First-principles data

| Formula | System | Theory | Quadrupole coupling eQVzz/h of ⁶⁹Ga [MHz] | Net spin on the atom (in its Voronoi cell) [electrons] |
|---|---|---|---|---|
| α-gallium(III) nitride | (Zn_Ga + Zn_Ga) complex, charge -1, spin 1/2, about Cs symmetry, nucleus: Ga with 4 N at 1.92 to 1.96 Å, 3.69 Å from the atom with the most spin, mean of 2 alike | PBEsol on HSE06 geometries | -8.76 | -0.001 |